Compound  Symmetry  Method  Result
Tl2TiCl6  Fm-3m  r2SCAN+rVV10  field gradient Vzz (Tl) 0.00 ×10²¹ V/m²; field gradient Vzz (Ti) 0.00 ×10²¹ V/m²; field gradient Vzz (Cl) 6.02 ×10²¹ V/m²; field gradient's asymmetry (Cl) 0.00; quadrupole coupling size (Cl) 11.9 MHz; highest NQR line (Cl) 5.95 MHz
orthorhombic RbCdRhF6  Imma  r²SCAN  electron density of states mass 4.6 m_e; effective density of conduction states at 300 K 2.5e+20 per cm³; distance to the next conduction band 1.01 eV; hole mass 5.1 m_e; hole density of states mass 11 m_e; effective density of valence states at 300 K 9.4e+20 per cm³